[PBEsol] cubic Cu [No. 225], magnesium impurity atom on the (111) facet, unreconstructed stepped (332) slab, type-B close-packed step edge with a triangular microfacet, terraces 11.7 Å across, 7.6 Å of step per Mg atom (remark: the same calculation in r2SCAN+rVV10 missed its lab check): step-edge binding energy E_b (most favourable terrace site to most favourable step site, positive for attraction to the step) = 0.23 eV, change in step energy per unit length on moving Mg from the terrace to the step = -30 meV/Å, log10 enrichment factor of the preferred step site over the preferred terrace site from dilute-limit Boltzmann statistics at 25 °C = 3.9, log10 enrichment factor of the preferred step site over the preferred terrace site from dilute-limit Boltzmann statistics at 200 °C = 2.4, log10 enrichment factor of the preferred step site over the preferred terrace site from dilute-limit Boltzmann statistics at 400 °C = 1.7